First-principles data

PBE0-D3(BJ) on r2SCAN+rVV10 geometries gives one H2O molecule in amorphous-phase InGaZnO₄ (at one cell's lowest site, centred 2.09 Å from the nearest atom of the undisturbed glass, closest contact H to O 1.45 Å) (remark: not checked against measurements; a learned potential made the glass; for the intact gas, which may also react with the glass) a solution energy (from the free gas, negative if bound) of -0.73 eV.
ωB97M-V//ωB97X-D3(BJ) gives the product complex of the gas-phase ligand exchange TaBr5 + Al(CH3)2Cl → TaBr4Cl + Al(CH3)2Br (singlet) (remark: not checked against measurements) an enthalpy at 298 K relative to the separated reactants of -95.0 kJ/mol.
PBEsol (partly with r2SCAN force constants) + T-matrix and Boltzmann transport gives cobalt substituting for gallium in zinc-blende GaP (F-43m) (charge -1, 3 unpaired electrons, no free-carrier scattering, 1e20 defects/cm³, 300 K, relaxation-time approximation) (remark: the same calculation in r2SCAN missed its lab check on dopants that give free carriers; the defect's scattering is probably a little low; leaves out scattering by the defect's spin or reorientation; the change in the bonds probably reaches beyond the atoms calculated) a phonon frequency (below which 50% of the heat is carried) of 1.9 THz and a phonon mean free path (below which 50% of the heat is carried) of 720 nm.
r2SCAN predicts that an O atom (bonded to 3 Ga; 2.88 Å from the defect) at interstitial H (charge -1; as a hydroxyl; nearest metals Ga at 2.4 Å, Ga at 2.4 Å, Ga at 2.5 Å, Ga at 2.8 Å and Ga at 3.2 Å) in Ga₂O₃ with an amorphous structure (remark: not checked against measurements; a learned potential made the glass; metals trap two of the electrons, and in HSE06 such forms are almost never as stable as charge +1; includes a lasting rearrangement of the glass; without the cell's charged background, about 0.2 eV higher per unit of positive charge; with the core hole its sign may differ) has an initial-state O 1s binding-energy shift (relative to its element's mean in the defect-free film) of 0.65 eV and an initial-state O 1s binding-energy shift (relative to the same atom without the defect) of -0.25 eV.
r2SCAN predicts that phosphorus substituting for hafnium in monoclinic HfO₂ (P2₁/c) (net spin 1 μB at charge 0 and 0 μB at charge -1) (remark: one charge is never the lowest (negative U); the host also self-traps holes; such energies were too low in their lab check) has a vertical emission energy if radiative (hole capture at charge -1) of 0.88 eV and a vertical photoionization energy (hole release from charge 0) of 3.28 eV.
PBE0-D3(BJ)/SMD//B3LYP-D4 gives the aqueous-phase hydrolysis of the Ga-P linkage by water in the Ga(OH)₂(H₂O)-PH₂ cluster representing GaP (4 further explicit waters, in pure water, hydrolysis) (remark: this method missed its lab check; includes the metal's uptake of water; the metal may hold too few waters) a Gibbs energy of the reactant complex relative to the separated reactants (25 °C) of -19.1 kJ/mol, a Gibbs energy of the first transition state relative to the separated reactants (2 H transfers, 25 °C) of 43.9 kJ/mol, a Gibbs energy of the intermediate relative to the separated reactants (with the bond whole and no new group other than water on the metal, 25 °C) of 12.7 kJ/mol and a Gibbs energy of the product complex relative to the separated reactants (25 °C) of -11.1 kJ/mol.
HSE06-D3(BJ)//r2SCAN+rVV10 gives the etch step (*Ge)SiH2F + H(g) → *Ge• + SiH3F(g) (H• breaking the last Si-Ge back bond, from the Si side) on hydrogen-terminated germanium (111) with one Ge-H bond per top-layer atom (1.25 nm² cell) (remark: not checked against measurements) an adsorption energy before reaction (negative if bound) of 0.01 eV, a reaction energy (from the separated reactants to the separated products) of -1.03 eV, a reaction energy (from the separated reactants to the adsorbed products, before desorption) of -1.32 eV and a desorption energy of the gaseous product of 0.29 eV.
LC-ωPBE-D3(BJ)/SMD//B3LYP-D4 gives H₃PO₄-mediated Si–N bond hydrolysis in Si(CH₃)₂(NH₂)–NHSiH₃ (SiCN cluster model) in water (3 further explicit waters, etchant at 1 mol/L, associative path) (remark: this method missed its lab check; the change with temperature is unreliable; ωB97M-V's Si-N barriers are far below those from measured etch rates) a log10 of the Eyring rate per bond in s⁻¹ (80 °C, 1 mol/L of etchant) of 6.7 and a log10 of the Eyring rate per bond in s⁻¹ (160 °C, 1 mol/L of etchant) of 7.7.
r2SCAN gives a self-supporting film (orientation (100), thickness 1.83 nm) of Nb (Im-3m) (11 atomic layers, 300 K, current along [011]) (remark: not checked against measurements) a ballistic conductance per width of 26.8 G₀/nm, a ballistic conductance per cross-sectional area of 1.14 ×10¹⁵ S/m², a ratio to the bulk's ballistic conductance per area of 0.615 and a ratio to the bulk's conductivity (at the same constant relaxation time) of 0.519.
HSE06 gives polar orthorhombic (Pca21) Hf0.5Zr0.5O2 with Be on 9.38% of the cation sites and compensating vacancies on 4.69% of the O sites (stress-free, one quasi-random Zr15Hf14Be3O61 cell) (remark: not checked against measurements) a Hill bulk modulus of 190 GPa and a Hill shear modulus of 89 GPa.
ωB97M-V/SMD//B3LYP-D4 gives the wet-chemical oxidation of the Ge-Ge bond in a GeF₃-GeH₃ cluster representing germanium by aqueous HO₂⁻ (3 further explicit waters, etchant at 1 mol/L, multistep oxidation) (remark: this method missed its lab check; no saddle was found, so a constrained structure stands in for it; in ωB97M-V/SMD it lies below a neighboring minimum, so is no barrier from that side) a Gibbs energy of the first transition state relative to the separated reactants (Ge-O forms, 25 °C) of 18.0 kJ/mol.
HSE06 on r2SCAN geometries gives the (111) ISF in C (Fd-3m) (under 3% compressive strain along the plane's normal, counting the work against that constant stress, repeated every 46 Å) (remark: not checked against measurements) a calculated band gap without the fault of 5.276 eV.
a collision-limit estimate on CCSD(T)//PBE0-D3(BJ) gives the gas-phase reaction PH2(NMe2) → PH2 + NMe2 (remark: not checked against measurements) a log10 of an upper bound on the high-pressure rate constant in s⁻¹ (200 °C) of -11.6, a log10 of an upper bound on the high-pressure rate constant in s⁻¹ (300 °C) of -6.4 and a log10 of an upper bound on the high-pressure rate constant in s⁻¹ (400 °C) of -2.7.
HSE06 gives Al on Si's site next to interstitial H in Si2N2O (Cmc21) (charge +1, spin 1/2, about C1 symmetry, nucleus: N with 2 Si at 1.77 Å and 1 Al at 1.88 Å, with the most spin) an isotropic ¹⁴N hyperfine coupling a of 23.7 MHz, an axial ¹⁴N hyperfine coupling b (A∥ = a + 2b) of 35.8 MHz, a quadrupole coupling eQVzz/h of ¹⁴N of 4.56 MHz, a field-gradient asymmetry η of 0.35, a net spin on the atom (in its Voronoi cell) of 0.758 electrons and a net s spin on the atom (in its PAW sphere) of 0.018 electrons.
r2SCAN with HSE06 band edges predicts that boron substituting for tantalum in orthorhombic Ta₃N₅ (on the 8f site with 6 N neighbours at a mean 2.09 Å, with chemical potentials relative to the elements of -1.73 eV for B and -1.68 eV for Ta) (remark: not checked against measurements) has a formation energy with Fermi level at valence band top (charge +4) of -0.22 eV, a formation energy with Fermi level at valence band top (charge +2) of 2.71 eV, a formation energy with Fermi level at valence band top (charge -2) of 6.75 eV and a formation energy with Fermi level in mid gap of 4.33 eV.
one-shot HSE06 on r2SCAN+rVV10 orbitals and geometries gives a free-standing ZrO₂ slab (parent phase: monoclinic P21/c, orientation: (-111), cation layers: 6) (bare, doped with 1 Ti for Zr per 44 Å² cell, dopants in the outermost cation layer) (remark: the same calculation in r2SCAN+rVV10 missed its lab check) a segregation energy from the film's middle (negative if favorable) of -0.228 eV per Ti.